First-principles data

## orthorhombic LaBiF6 [Amm2, No. 38], CB electrons
r2SCAN+SOC results
Seebeck coefficient (1e+18 cm⁻³ doping, 900 K): -736 μV K⁻¹
Seebeck coefficient (1e+19 cm⁻³ doping, 900 K): -537 μV K⁻¹
Seebeck coefficient (1e+20 cm⁻³ doping, 900 K): -340 μV K⁻¹
Seebeck coefficient (1e+21 cm⁻³ doping, 900 K): -158 μV K⁻¹

## cubic ordered Mg0.125Cd0.875Te [F-43m, No. 216], CB electrons
PBEsol on HSE06 bands+SOC results
μ_drift (300 K): 1200 cm²/Vs
weighted carrier mobility at 300 K: 43 cm²/Vs
carrier diffusion coefficient at 300 K: 31 cm²/s
transport lifetime τtr at 300 K: 79 fs
acoustic phonon contribution to resistivity (to the nearest 5%): 0.00
conductivity effective mass at 300 K: 0.12 m0

## tetragonal AgSnSeF [P4/nmm, No. 129], CB electrons
r2SCAN+SOC results
remark: The undoped crystal's own electrons and holes change the coefficient by 10 μV/K or more up to 10¹⁸ per cm³ at 900 K, and the second set's often at heavier doping and lower temperature too. Those values hang on the gap, and on giving electrons and holes the same relaxation time. r2SCAN usually makes a gap too narrow. HSE06 gives these bands a gap of 1.60 eV
Seebeck coefficient (1e+18 cm⁻³ doping, 600 K): -688 μV K⁻¹
Seebeck coefficient (1e+19 cm⁻³ doping, 600 K): -491 μV K⁻¹
Seebeck coefficient (1e+20 cm⁻³ doping, 600 K): -298 μV K⁻¹
Seebeck coefficient (1e+21 cm⁻³ doping, 600 K): -120 μV K⁻¹

## tetragonal Ba4BiAsO [I4mm, No. 107]
r2SCAN and r2SCAN+rVV10 results
remark: signs depend on the cell's orientation
electro-optic coefficient r33: -5.23 pm/V
electro-optic coefficient r51: 4.16 pm/V
electro-optic coefficient r13: 3.33 pm/V

## α-SnO [P4/nmm], electrons
HSE06+SOC results
Seebeck coefficient (1e+18 cm⁻³ doping, 300 K): -389 μV K⁻¹
Seebeck coefficient (1e+19 cm⁻³ doping, 300 K): -205 μV K⁻¹
Seebeck coefficient (1e+20 cm⁻³ doping, 300 K): -63 μV K⁻¹

## Ca2ZnAs2 [Cmc21], at 600 K
r²SCAN results
lattice thermal conductivity κL of an individual 100 nm crystallite along the a axis: 1.5 W m⁻¹ K⁻¹
grain-interior phonon thermal conductivity parallel to b at 100 nm grain size: 0.79 W m⁻¹ K⁻¹
lattice thermal conductivity along the c axis within a single 100 nm grain: 1.1 W m⁻¹ K⁻¹

## triclinic ordered TiGe0.125Si0.875 [P-1, No. 2], at 600 K
r²SCAN results
heat-carrier mean free path (median): 36 nm
median vg of heat-carrying phonons: 4.2 km/s
median lifetime of heat-carrying phonons: 7.5 ps

## Ba4Ga4SnSe12 [P-421c]
r2SCAN+rVV10 and r2SCAN results
remark: signs depend on the cell's orientation
d14 coefficient: 2.1 pC/N
d36 coefficient: -7.8 pC/N